DFT results

| Compound | lab value | Functional | Result |
|---|---|---|---|
| B1 CaS | linear thermal expansion coefficient 14.7 10⁻⁶/K (273 to 1123 K) | r²SCAN | average linear thermal expansion coefficient at 100 K 7.2 ×10⁻⁶ K⁻¹; average linear thermal expansion coefficient at 200 K 11.9 ×10⁻⁶ K⁻¹; average linear thermal expansion coefficient at 300 K 13.2 ×10⁻⁶ K⁻¹; average linear thermal expansion coefficient at 400 K 13.7 ×10⁻⁶ K⁻¹; average linear thermal expansion coefficient at 500 K 14.0 ×10⁻⁶ K⁻¹; average linear thermal expansion coefficient at 700 K 14.2 ×10⁻⁶ K⁻¹ |
| monoclinic MgWO4 | - | r²SCAN | average linear thermal expansion coefficient at 1000 K 9.6 ×10⁻⁶ K⁻¹; average linear thermal expansion coefficient at 1300 K 9.7 ×10⁻⁶ K⁻¹ |